DFT results

Q: What does PBEsol on HSE06 geometries give for the complex formed by a chlorine-for-oxygen substitution and an oxygen vacancy (Cl(O)–V(O)) in monoclinic zirconia (charge -2, spin 1/2, on the O site with 4 Zr at a mean 2.21 Å and the O site with 3 Zr at a mean 2.09 Å, about C1 symmetry, nucleus: Zr with 6 O at 2.10 to 2.30 Å, with the most spin) (remark: not checked against measurements)?
A: The ⁹¹Zr quadrupole coupling constant CQ is -30.8 MHz.

Task: estimate the PBEsol on HSE06 geometries result for Mg on Hf's site in HfZrO4 (space group Pc) (polar orthorhombic phase, Hf and Zr in alternate (001) planes, charge -1, spin 1/2, about C1 symmetry, nucleus: Zr with 7 O at 2.01 to 2.28 Å, 2.28 Å from the atom with the most spin).
Answer: ⁹¹Zr quadrupole coupling constant CQ -30.7 MHz and net unpaired spin inside the atomic Voronoi polyhedron -0.009 electrons